According to r2SCAN, the (110) cubic Sr2TmReO6 surface (Fm-3m, cubic) (terminated by 2 O over Sr2TmReO2) has an average surface stress (fxx + fyy)/2 (positive in tension) of 0.7 N/m.
At the r2SCAN level, the (101) monoclinic DyNi2B2 surface (C2/c, monoclinic) (terminated by NiB over Dy) shows an average surface stress (fxx + fyy)/2 (positive in tension) of 1.7 N/m.
At the r2SCAN level, the (11-20) rhombohedral Cu3TeS3Cl surface (R3m, rhombohedral) (terminated by half a plane of S over Cu) shows an average surface stress (fxx + fyy)/2 (positive in tension) of -0.3 N/m.
At the r2SCAN level, the (100) orthorhombic LaPd5Si2 surface (Immm, orthorhombic) (terminated by LaPd5Si2 over LaPd5Si2) shows an average surface stress (fxx + fyy)/2 (positive in tension) of 1.7 N/m.
According to r2SCAN+rVV10, the (110) rock-salt lanthanum phosphide surface (terminated by half a plane of LaP over LaP) has an average surface stress (fxx + fyy)/2 (positive in tension) of 0.5 N/m.
According to r2SCAN+rVV10, the (100) surface of Sr5In2Bi6 (Pbam) (ending in Bi (out of SrBi) over Sr (out of SrBi2), In, Sr, Bi, SrBi, 2 Bi (out of SrBi2), Sr (out of SrBi) and In) has an average surface stress (fxx + fyy)/2 (positive in tension) of 0.3 N/m.
At the r2SCAN level, the (100) surface of GaTaO4 (C2/m) (ending in O over Ga, O and O) shows an average surface stress (fxx + fyy)/2 (positive in tension) of 1.3 N/m.
At the r2SCAN level, the (100) cubic Rh2ZnGe surface (Fm-3m, cubic) (terminated by half a plane of ZnGe over 2 Rh) shows an average surface stress (fxx + fyy)/2 (positive in tension) of 2.4 N/m.